Simulation summary

At the MACE-MPA-0 (machine-learned potential) level, Ga₃In₄As₄Sb₃ [R3m, rhombohedral] shows an average volume per atom of 30 Å^3/atom.
According to PBEsol, AlGa4NAs4 [R3m] has an average volume per atom of 20 Å^3/atom.